- baddeleyite-type HfO2, Va(O) center, O site in a shell of 4 Hf, mean radius 2.20 Å, charge states +1 and 0 with net moments of 1 μB and 0 μB respectively, the +1 state being metastable: r2SCAN meta-GGA (remark: such barriers missed their lab check, and real ones can be far lower) electron capture barrier E_b (classical, CCD, initial charge state q = +1) 0.14 eV, Marcus barrier for electron capture in charge state +1 0.13 eV